Simulation summary

When a (100) slab of the tetragonal P42/nmc polymorph of ZrO$_{2}$ between short-circuited Rh(110) capacitor plates (8 cation planes thick, clamped to the polar phase's lattice, pseudocubic indices, fourfold axis in the plane along the polar phase's long axis, fcc Rh strained to fit the film, abrupt single-domain model) is calculated with r²SCAN+rVV10 (remark: not checked against measurements), the energy relative to the same capacitor with a polar film is 48 meV per formula unit and the part of the energy relative to the polar capacitor that comes from the two interfaces and the field is 0.14 J/m².